According to optB88-vdW//rev-vdW-DF2, atomic Cl adsorbed on Si-terminated TaSi2(10-12) (remark: the same calculation in rev-vdW-DF2 missed its lab check) has a chemisorption or physisorption energy (negative if bound) of -3.57 eV and a formation energy referenced to gas-phase HCl and H₂ of -1.37 eV.
At the RPBE + Boltzmann transport with electron-phonon scattering level, L21 Au₂ZrIn (remark: the same calculation in r2SCAN missed its lab check) shows a phonon contribution to the electrical resistivity at 295 K of 24.6 μΩ-cm and a phonon-limited electron mean free path at 295 K, calculated as ρλ divided by the phonon-limited resistivity of 6.03 nm.
At the harmonic transition-state theory on rev-vdW-DF2 level, dissociation of adsorbed BH₂OC(CH₃)(CHC(CH₃)(O)) into acac* and BH₂* on Cu(111) (acac: acetylacetonate) (remark: this method missed its lab check on barriers) shows a log10(k_1/s⁻¹), forward step, T = 200 °C of 2.8, a log10(k_1/s⁻¹), forward step, T = 300 °C of 4.6, a log10(k_1/s⁻¹), forward step, T = 400 °C of 5.9, a lg(k_rev/s⁻¹) at 300 °C, site-normalised, unit coverages of 10.5 and a log10 of the fraction of gas-phase collisions with the surface that lead to reaction at 300 °C of -11.3.
According to r2SCAN+rVV10//rev-vdW-DF2, *CH₂NH → *CHNH + *H on the Si/Ti-terminated Ti₅Si₃(0001) facet (remark: the same calculation in rev-vdW-DF2 missed its lab check; run without spin, with rev-vdW-DF2's change with spin added; the program warned about an electronic state) has an activation barrier relative to the adsorbed reactant of 0.52 eV and a transition-state level on the energy profile, with the gas-phase reactant as zero of -2.49 eV.
At the r2SCAN+rVV10 level, a C atom (in C3H7Cl2Si; bonded to 3 H and C) of reacted Si(nPr)Cl3 (split into C3H7Cl2Si (on O) and Cl (with no bond to the surface)) on amorphous Al₂O₃ bearing 7.2 OH groups per square nanometer (θ = 0.90 nm⁻²) (remark: one small patch, and a learned potential made the glass; the surface is metastable, as it has a lower form; other products may be lower) shows a d(C–H) of 1.09 Å, a C–C bond length of 1.52 Å and a perpendicular height above the outermost heavy atom of the adsorbate-free substrate of 3.8 Å.
At the r2SCAN+rVV10 level, vacancy-compensated Ca-doped HfO₂ (monoclinic, P21/c) with 3.12% Ca on cation sites and 1.56% vacancies on O sites (polar-phase (001) in-plane lattice, ε_∥ = +3%, this phase in its lowest-energy epitaxial orientation, single quasirandom Hf₃₁CaO₆₃ supercell) shows an average Bader charge per Ca atom of 1.57 e, an average Bader charge per Hf atom of 2.72 e and an average Bader charge per O atom of -1.36 e.
According to r2SCAN, Cl bound to the Ti vacancy in TiSi₂ (Fddd, orthorhombic) (Cl coordinated by 4 Ti and 6 Si, one Si displaced from its lattice site onto the Ti sublattice) (remark: rough, from a coarse k-mesh) has a relaxation volume of 7.4 Å3.
According to scalar-relativistic r2SCAN, a pair of neutral F and Tl atoms in vacuum (lowest-lying state found, rV(r)/(Z_1Z_2) in atomic units) (remark: not checked against measurements) has a Coulomb screening function at an internuclear distance of 0.25 Å of 0.168, a Coulomb screening function at an internuclear distance of 0.3 Å of 0.130, a Coulomb screening function at an internuclear distance of 0.35 Å of 0.102, a Coulomb screening function at an internuclear distance of 0.4 Å of 0.0818, a Coulomb screening function at an internuclear distance of 0.45 Å of 0.0663 and a Coulomb screening function at an internuclear distance of 0.5 Å of 0.0539.
At the r2SCAN-D4//ωB97X-D3(BJ) level, gaseous Bi(NMe2)3 (name: tris(dimethylamido)bismuth) (remark: not checked against measurements) shows a vertical IE of 6.76 eV, an adiabatic ionisation energy of 6.58 eV, an adiabatic electron affinity E_ea of 0.33 eV and a first VDE of the corresponding monoanion of 1.53 eV.
According to transition-state theory on ωB97M-V//r2SCAN+rVV10, the reaction N-H* + Hf(OtBu)4 → N-Hf(OtBu)3* + tBuOH (Hf(OtBu)4 = tetrakis(tert-butoxo)hafnium) at a full inhibitor layer of acetylacetone (enol) (bound by Hacac + NH2* → C5H7O2* + NH3; 3.4 per nm²) on amorphous Si₃N₄ film surface with NH₂ and NH site densities of 4.3 and 4.3 nm⁻², respectively (1.16 nm² surface unit cell, gas-phase pressure of 10 Pa) (remark: not checked against measurements; crowded by its periodic images; from a constrained structure, not a true saddle; its edge-sharing tetrahedra may be unusually reactive; one patch of a glass that a learned potential made; other bonds change too; the slab has a lower form; with estimated vibrations) has a base-10 logarithm of the unimolecular rate constant from the adsorbed state in s⁻¹ at 250 °C of -64.8.
According to LAK with a full core hole on r2SCAN geometries, an O atom (neighbours Zn at 2.05 Å (which has 4 O), Zn at 2.05 Å (4 O), Zn at 2.13 Å (3 O), In at 2.16 Å (5 O); 1.91 Å from the defect) at an O vacancy (charge 0; the missing O was bonded to 1 In and 3 Zn; nearest metals Zn at 1.4 Å, Zn at 1.8 Å, In at 2.0 Å, Zn at 2.5 Å and Zn at 3.1 Å) in amorphous indium-zinc oxide (1:3 In:Zn) (1 eV broadening, energies calibrated against the measured ZnO peak) (remark: not checked against measurements; a learned potential made the glass; the structure isn't a minimum in HSE06) has a X-ray absorption cross-section σ at O K-edge peak 1 of 2 of 0.98 Mb and an absolute height of the 2nd of 2 peaks in the oxygen K-edge absorption spectrum of 0.46 Mb.
At the rev-vdW-DF2 level, one boron atom incorporated on the platinum sublattice of PtSi at 4.0 Å below the silicon-terminated (011) face (indexed with b < a < c, B off-site after relaxation) shows a signed vertical distance of B above the clean slab's top atoms of -4.12 Å, a shift of B from its lattice site of 0.90 Å, a nearest-neighbor B–Si distance of 2.00 Å, a nearest-neighbor B–Pt distance of 2.23 Å, a q_Bader(B) of -1.48 e and a maximum displacement of the host atoms of 0.68 Å.
According to HSE06, an osmium dopant on a gallium site in InGaZnO₄ (P2/m, monoclinic) (Ga and Zn ordered in rows, charge +3, spin 1, about Cs symmetry, nucleus: Ga with 4 O at 1.83 to 1.93 Å, 3.28 Å from the atom with the most spin) (remark: the isotropic part lacks core polarization) has a ⁶⁹Ga principal hyperfine coupling constant (smallest in magnitude) of 13.0 MHz, a ⁶⁹Ga principal hyperfine coupling constant (second largest in magnitude) of 13.5 MHz and a ⁶⁹Ga A-tensor eigenvalue of largest magnitude of 18.0 MHz.
According to r2SCAN+rVV10, t-phase HfO₂ (space group P42/nmc) with 6.25 cation% Sc and 6.25 cation% Ta (zero pressure, one Hf₂₈Sc₂Ta₂O₆₄ SQS) (remark: this method missed its lab check; the cell is held, and may deform if free; functionals disagree widely) has a mean strain-clamped static permittivity, electronic plus ionic of 74.6, a lowest principal clamped static permittivity ε^S of 17.8, an intermediate principal low-frequency dielectric constant at constant strain, ionic plus electronic of 87.0 and a largest principal low-frequency dielectric constant, clamped (fixed strain) of 119.0.
According to r2SCAN, a freestanding (110) thin film (t = 1.12 nm) of Mo (Im3̄m, cubic) (5-atomic-layer slab, ordered N adsorption on the top side at a coverage of 7.1 × 10¹⁴ atoms/cm², conduction along [11̄1̄] at 300 K) (remark: not checked against measurements) has a conductance per unit width in the ballistic limit of 12.9 G₀/nm, a ballistic Landauer conductance per cross-sectional area G/A of 0.898 ×10¹⁵ S/m², a ballistic conductance per unit area normalised by its bulk value of 0.746, an electrical conductivity normalized to the bulk value for the same constant relaxation time of 0.525 and a ballistic conductance relative to the clean film along the same crystal direction of 0.676.
At the ωB97X-D3(BJ) level, gaseous FeH2(CO)4⁺ (quartet, rearranged, cation of: tetracarbonyldihydridoiron) (remark: a ground state's spin is unsure) shows a Hirshfeld charge of the iron atom of 0.22 e, a lowest H Hirshfeld atomic charge of 0.10 e, a most positive Hirshfeld charge on a single H atom of 0.11 e, a Hirshfeld spin density on Fe of 2.79 and a Hirshfeld spin population per H atom of 0.00.
At the ωB97M-V/SMD//B3LYP-D4 level, Zr–N bond scission in ZrF₃-NHZr(OH)₃ (oxidized Zr nitride surface cluster) by aqueous H₂O₂ with retention of the O–O bond (microsolvated by 3 additional H2O, etchant at 1 M, associative route (new group binds the metal first), not the lowest identified) (remark: this method missed its lab check; the metal has fewer neighbors than in many solids, so may react far more easily than its film; the metal may hold too few waters; ωB97M-V's barriers on metals are below measured ones; forms with a further bridge, which can be much lower, were left out) shows a free energy of activation ΔG_act (25 °C, max. rise from reactants or any prior minimum) of 58.5 kJ/mol.
At the CCSD(T)//PBE0-D3(BJ) level, the gas-phase reaction BiMe2(NCO) → BiMe2 + NCO (remark: not checked against measurements) shows a ΔH_diss(298 K) of the bond of 309.9 kJ/mol.
At the B2GP-PLYP-D3(BJ)//ωB97X-D3(BJ) level, gaseous CoO (name: cobalt monoxide) (remark: not checked against measurements; the double hybrid and the other functionals disagree; a ground state's spin is unsure; spin-contaminated) shows a first VDE of the corresponding monoanion of 2.29 eV.
At the HSE06-D3(BJ)//r2SCAN+rVV10 level, the reaction AsH3(g) → AsH2* + H* (dissociative adsorption; AsH2 goes to the Ge atom and H to the Sn atom) at the two atoms of one dimer (bare Ge and bare Sn) on clean Ge(001)-(2×1) surface (A = 2.56 nm² per surface cell) (remark: r2SCAN+rVV10 missed its lab check on barriers) shows an E_a (relative to the adsorbed state) of 1.04 eV, a ΔE‡ measured from the infinitely separated reactants of 0.02 eV and a barrier for the reverse reaction of 1.51 eV.
According to r2SCAN, an interstitial Cu in organosilicate glass (SiCOH) with CH₂ making up a quarter of the inter-silicon bridges (q = +2, E_F = E_g/2 above the VBM, average of the lowest-energy sites of all cells) (remark: not checked against measurements; the glass is a bond-switching model; an electronic state is unsure) has a dissolution energy relative to bulk Cu of 6.05 eV and a solution energy relative to a free copper atom of 2.15 eV.
At the rev-vdW-DF2 level, a 5-layer stack of WS2 in AbA CaC AcA CaC AcA stacking (stacking listed bottom to top, anions in uppercase) (remark: not checked against measurements) shows a cell parameter a (kept at the isolated-layer value) of 3.170 Å, an interlayer binding energy per interface of 22.79 meV Å⁻², a potential step ΔV (upper minus lower vacuum) of 61.1 mV and a P_2D (out of plane, positive upward) of 0.541 pC/m.
At the HSE06-D3(BJ)//r2SCAN+rVV10 with a ωB97M-V cluster correction level, the etch step (*Ge)2(*GeH)SiF + HF(g) → (*Ge)(*GeH)SiF2 + *GeH (HF breaking the Si-Ge back bond) on (100) surface of Si₀.₅Ge₀.₅ in the 2×1 reconstruction with one H at each end of every dimer (at the silicon atom that originally has one 1.61 Å Si-F bond and 2.38, 2.39 and 2.45 Å Si-Ge bonds, losing the 2.39 Å bond, 1.22 nm² per cell) (remark: r2SCAN+rVV10 missed its lab check on barriers; one random arrangement of the alloy) shows a forward barrier from the adsorbed state of 1.66 eV, a transition-state energy minus the sum of the isolated reactant energies of 1.32 eV and a reverse activation barrier of 2.12 eV.
According to r2SCAN, an O atom (bonded to 3 In and 1 Ga; 3.23 Å from the defect) at an O vacancy (charge +2; the missing O was bonded to 1 In and 2 Ga; nearest metals In at 2.1 Å, Ga at 2.2 Å, Ga at 2.3 Å, Ga at 2.7 Å and Ga at 3.2 Å) in amorphous indium-gallium oxide (1:1 In:Ga) (remark: such values missed their lab check; a learned potential made the glass; includes a lasting rearrangement of the glass; the sign means little, as η is near 1) has a C_Q(¹⁷O) of 2.07 MHz and a quadrupole asymmetry parameter η of 0.98.
According to HSE06, a chromium dopant on a hafnium site in baddeleyite-type HfO₂ (charge -2, spin 2, about C1 symmetry, nucleus: Hf with 7 O at 2.04 to 2.28 Å, 3.48 Å from the atom with the most spin, mean of 2 alike) (remark: hardly checked against measurements for such a metal; the isotropic part lacks core polarization) has a ¹⁷⁷Hf A-tensor eigenvalue of smallest magnitude of 1.41 MHz, a hafnium-177 hyperfine interaction tensor eigenvalue with the middle absolute value of 1.46 MHz and a hafnium-177 hyperfine interaction tensor eigenvalue farthest from zero of 1.71 MHz.
According to rev-vdW-DF2, NiCl_ads on nickel (111) (remark: this method missed its lab check) has an energy of formation from Ni(s), HCl(g) and H₂(g) of -0.22 eV.
At the r2SCAN level, rock salt ZnO with Li on 4.17% of the cation sites and In on 4.17% of the cation sites (stress-free, one quasi-random Zn44Li2In2O48 cell) (remark: the same calculation in r2SCAN+rVV10 missed its lab check) shows an energy relative to the wurtzite-type (B4) structure of 169.1 meV per formula unit.
According to B2GP-PLYP-D3(BJ)//ωB97X-D3(BJ), the gas-phase ion-pair formation e⁻ + TaCl3(NMe2) → TaCl3⁺ + NMe2⁻ + e⁻ (remark: not checked against measurements) has a 0 K thermochemical limit for the reaction of 10.99 eV.
According to transition-state theory on HSE06-D3(BJ)//r2SCAN+rVV10, the reaction [C5H13O2Si]* + Ru(tmm)(CO)3 → [C5H13O2Si]Ru(tmm)(CO)2* + CO (Ru(tmm)(CO)3 = tricarbonyl(trimethylenemethane)ruthenium) at a full inhibitor layer of trimethoxy(propyl)silane (bound by Si(nPr)(OMe)3 + H* → SiC5H13O2* + CH4O; 2.3 per nm²), less one molecule per cell, on hydroxylated m-ZrO₂(1̄11) surface (4.5 bridging OH/nm²) (1.33 nm² surface unit cell, gas-phase pressure of 10 Pa) (remark: not checked against measurements; from a constrained structure, not a true saddle; the final products' energy is unknown; with estimated vibrations) has a lg(r_net / s⁻¹) per site, competing pathways excluded, T = 150 °C of -32.2, a lg(r_net / s⁻¹) per site, competing pathways excluded, T = 250 °C of -25.4 and a lg(r_net / s⁻¹) per site, competing pathways excluded, T = 350 °C of -21.2.
According to r2SCAN, Al-site Cl at the commensurate NiAl(110)/3C-SiC(111) heterointerface, Si-terminated on the SiC side (one solute per 1.16 nm² of interface, lattice-matched at 10:14 surface cells with a 10.9° twist, mismatch strain of 1.4% and -0.6% taken up by SiC) (remark: not checked against measurements; an idealized interface, with no sites tried inside the SiC) has a segregation energy at the most stable site, relative to a substitutional site in bulk NiAl (negative = favorable segregation) of -2.84 eV.
According to r2SCAN + Landauer transport, the fcc Al(111)/TiN(111)/fcc Al(111) junction with 7 atomic layers of Ti-terminated rock-salt TiN (listed from the bottom up, strained by up to 3.7%, close-packed rows parallel, the two leads twinned) (remark: this method missed its lab check on sharp joins of pure metals; an idealized interface) has a RA product of 7.97 fΩ m², a mean reflection coefficient for electrons of 91.4 % and a Landauer G/A of 0.1147 ×10¹⁵ S/m².
At the r2SCAN level, substitutional Mo on the Sc site at the Σ5 (310)[001] symmetric tilt grain boundary in L1₂-ordered Al₃Sc (substitutional at a Sc site 0.4 Å from the GB plane, one solute per 1.06 nm²) (remark: not checked against measurements) shows a solute segregation energy, referenced to a substitutional site in bulk Al₃Sc (negative values favour segregation) of -0.07 eV.